Q: What does PBEsol give for the (100) face of tetragonal Sn2Ag2Ba in #139 (d_slab = 4.8 Å)?
A: The surface energy σ is 0.8 J m-2.

Q: What does PBEsol give for As_Ge (site 2 of 2) in trigonal Pd2Ge in #157 (substitution level 1/9)?
A: The electronic DOS in a window of about ±0.4 eV centered on the Fermi energy is 0.214 states/eV per atom.